gaseous Mn(NH2)(CO)3, name: amidotricarbonylmanganese by ωB97M-V//ωB97X-D3(BJ) → Mn 3d contribution to the hole orbital after ionisation without geometry relaxation 66 %, O 2p contribution to the hole orbital after ionisation without geometry relaxation 14 %, C 2p contribution to the hole orbital after ionisation without geometry relaxation 12 %, root-mean-square orbital radius r_rms of the electron removed by vertical ionization 1.5 angstrom